Simulation summary

Compound  Symmetry  Theory  Result
Au2 O16 S4 Zn1  Fdd2, no. 43  r2SCAN shifted to the HSE06 gap  a-axis refractive index at 589 nm 2.04; refractive index n_b at 589 nm 1.71; refractive index along the c axis at 589 nm 2.06
O7 Pb1 Rb2 Si2  C2/c, no. 15  DFT-r2SCAN  Si 3p electron count per atom (filled states) 0.9; barycentre of the filled part of the Si 3p band referenced to the valence band edge E_v -3.79 eV; O 2p electron count per atom (filled states) 5.1; barycentre of the filled part of the O 2p band referenced to the valence band edge E_v -2.05 eV